First-principles data

compound; space group; functional; calculated energy band gap [eV]; expt.
silicon monotelluride; #36; HSE06; 1.02; SiTe (amorphous): optical gap 1.24 eV (mobility edge to mobility edge transition, pump-probe reflectivity)
YInAs2; #156; r2SCAN; 0.72; -